{"formula": "ordered In0.5Al0.5N", "sg": "P3m1, no. 156", "case": "+1.5% isotropic strain within the (0001) plane", "xc": "DFT-PBE", "electron effective mass [m_e]": 0.13}
{"formula": "hexagonal BN", "case": "under uniaxial strain of +2% in the [0001] direction", "xc": "r2SCAN+rVV10", "electron effective mass [m_e]": 0.57}